Simulation summary

Crystal; Space group; Case; Method; Remark; Result
UTcC2; Pnma, #62; +1.5% shear deformation between [001] and [100]; HSE12; -; DOS within ~0.4 eV of E_F 0.559 states/eV per atom
ReW3S4Se4; Imm2, #44; -; HSE06+D3(BJ); -; DOS within ~0.4 eV of E_F 0.155 states/eV per atom
HfSnSe2Te2; P3m1, #156; using the HfTiSe2Te2 cell parameters; MGGAC; -; DOS within ~0.4 eV of E_F 0.208 states/eV per atom
Ga7N2P2Sb3; R3m; -; r2SCAN meta-GGA; -; DOS within ~0.4 eV of E_F 0.101 states/eV per atom
InBi4Se7; P-3m1, #164; (0001) biaxial strain, ε = +1%; r²SCAN+rVV10; doubtful: the average over energy may be far from the value at the Fermi level itself, and can even change the other way; DOS within ~0.4 eV of E_F 0.242 states/eV per atom
La3Pd4Cu4; Immm, #71; -; optB88-vdW; -; DOS within ~0.4 eV of E_F 0.449 states/eV per atom
Cr3Hf2Ta3C8; P2/m, #10; +4.5% strain applied along the [001] axis; GGA-PBEsol; doubtful; "DOS within ~0.4 eV of E_F 0.516 states/eV per atom; spin polarisation in the vicinity of the Fermi level 33.47 %; strain energy 27.48 meV atom⁻¹"
NaPdAu3C6N6; P312; -; TPSS; doubtful: the average over energy may be far from the value at the Fermi level itself, and can even change the other way; DOS within ~0.4 eV of E_F 0.329 states/eV per atom
Sn5Se6; R-3m, #166; -; DFT-LDA; -; DOS within ~0.4 eV of E_F 0.453 states/eV per atom
CrAl4; I4/m, #87; ↑↓↑↓ spin stacking of (001) planes; r2SCAN meta-GGA; -; "DOS within ~0.4 eV of E_F 0.418 states/eV per atom; largest local magnetic moment (spin contribution) 2.908 Bohr magnetons; E − E(FM start) -119.1 meV per Cr atom"
Zn2SbTi3O8; R-3m, #166; (10-10) biaxial strain, ε = +1%; GGA-PBEsol; -; "DOS within ~0.4 eV of E_F 0.354 states/eV per atom; strain energy 1.820 meV atom⁻¹; average in-plane stress (σ_xx + σ_yy)/2 (tensile > 0) 2.424 GPa"
La3Co2N6; I4/mmm; -; PBEsol+SOC; -; "DOS within ~0.4 eV of E_F 0.759 states/eV per atom; largest local magnetic moment (spin contribution) 0.586 Bohr magnetons; magnitude of the largest atomic orbital magnetic moment 0.028 Bohr magnetons"
Ag5Te2Se; C2/c, #15; (001) biaxial strain, ε = -2.4%; DFT-LDA; doubtful: the average over energy may be far from the value at the Fermi level itself, and can even change the other way; DOS within ~0.4 eV of E_F 0.348 states/eV per atom
C10H6Cl2AuI4N2; P-1; -2% biaxial strain in the (001) plane; rVV10; -; DOS within ~0.4 eV of E_F 0.113 states/eV per atom
ScICl; P1, #1; (001) biaxial strain, ε = +0.75%; DFT-LDA; doubtful: the average over energy may be far from the value at the Fermi level itself, and can even change the other way; DOS within ~0.4 eV of E_F 0.721 states/eV per atom
In5Ga3As8; C2/m; -; optB86b-vdW; doubtful; DOS within ~0.4 eV of E_F 0.503 states/eV per atom